First-principles data

NiO2F (C2221)
functional: DFT (r2SCAN)
density of states N(E) averaged over approximately E_F ± 0.4 eV: 0.473 states/eV per atom

Cd4Sn4SeS5Te2 (I4mm)
functional: DFT (r2SCAN)
density of states N(E) averaged over approximately E_F ± 0.4 eV: 0.126 states/eV per atom

Co3Cu3Ni2 (P2/m)
functional: DFT (r2SCAN)
magnetic moment per atom: 0.84 Bohr magnetons per atom

V (Im-3m, cubic), substitutional Pt impurity (Pt_V), 12.5% Pt-doped
functional: vdW-DF3-opt1
density of states N(E) averaged over approximately E_F ± 0.4 eV: 1.125 states/eV per atom

BaSeTe (Imm2, orthorhombic)
functional: hybrid DFT (HSE06)
density of states N(E) averaged over approximately E_F ± 0.4 eV: 0.143 states/eV per atom

CdZnTe₂ (cadmium zinc telluride) (C2, monoclinic), Al on the Cd site (AlCd) (site 2 of 3), substitution level 1/9
functional: DFT (PBEsol)
calculated maximum bandgap in the neighbourhood of the Fermi energy: 0.832 eV
calculated energy gap between occupied and unoccupied states: 0.000 eV

FKSe₂Zr (P2₁/m, monoclinic)
functional: r2SCAN+SOC
calculated maximum bandgap in the neighbourhood of the Fermi energy: 1.462 eV
calculated energy gap between occupied and unoccupied states: 1.462 eV

WCrB₂ (tungsten chromium boride) (I4₁md, tetragonal), (110) face, slab thickness = 4.3 Å
functional: DFT (PBEsol)
calculated VBM–CBM gap: 0.00 eV

Pb₄S₂SeTe (Cmmm, orthorhombic)
functional: TASK
remark: doubtful
hole effective mass (harmonic mean over directions): 0.143 mₑ

N₂SZr₂(11-20) slab (P-3m1, trigonal), slab thickness = 7.2 Å
functional: WC
EA: 3.29 eV

CoRe₂O₈ (cobalt rhenium oxide) (P-3m1, trigonal)
functional: DFT (LDA)
density of states N(E) averaged over approximately E_F ± 0.4 eV: 0.321 states/eV per atom
spin polarization near the Fermi level: -98.75 %
maximum site-projected spin moment: 2.492 μB

intermetallic Rh₅NiAl₄ (P4/mmm, tetragonal)
functional: hybrid DFT (HSE06)
density of states N(E) averaged over approximately E_F ± 0.2 eV: 0.214 states/eV per atom
spin polarization near the Fermi level: -40.42 %
maximum site-projected spin moment: 1.248 μB